Simulation summary

When Sc3Ni4Zn [R-3m] is calculated with r2SCAN, the ΔE_f is -0.41 eV atom⁻¹.
When Hf4FeCo3 [I4/mmm] is calculated with r2SCAN, the ΔE_f is -0.35 eV atom⁻¹.
When Sc₂NiZn₃ [R3̄m] is calculated with r2SCAN, the ΔE_f is -0.41 eV atom⁻¹.
When KBeUS₄ [P2₁/m] is calculated with r2SCAN, the ΔE_f is -1.45 eV atom⁻¹.
When Sc₅Co₂AuIn₂ [P4/mbm] is calculated with r2SCAN, the ΔE_f is -0.44 eV atom⁻¹.
When IrPtGa₄ [I4₁/amd] is calculated with r2SCAN, the ΔE_f is -0.53 eV atom⁻¹.
We ran r2SCAN on tetragonal Tl₂Ba₂CuO₆ and found that its ΔE_f is -1.60 eV atom⁻¹.
We ran r2SCAN on CdPH [Ama2] and found that its ΔE_f is -0.09 eV atom⁻¹.
We ran r2SCAN on Sr₄Tc₃O₁₀ [I4/mmm] and found that its ΔE_f is -2.51 eV atom⁻¹.
When CsRbNaI₃ [P2₁/m] is calculated with r2SCAN+rVV10, the ΔE_f is -1.63 eV atom⁻¹.
When Sr₄Pd₂Zn [Cm] is calculated with r2SCAN, the ΔE_f is -0.42 eV atom⁻¹.
When Sc₂HfPt₃ [Immm] is calculated with r2SCAN, the ΔE_f is -1.28 eV atom⁻¹.
We ran r2SCAN+rVV10 on C₈H₁₄ [P2₁/c] and found that its ΔE_f is -0.07 eV atom⁻¹.
When BaLa₃Mn₄O₁₀ [Cc] is calculated with r2SCAN+U, the ΔE_f is -2.86 eV atom⁻¹.
When Co₃Zn₄ [I4/mmm] is calculated with r2SCAN, the ΔE_f is 0.00 eV atom⁻¹.
When Ag2Cu2O3 [I41/amd] is calculated with r2SCAN, the ΔE_f is -0.51 eV atom⁻¹.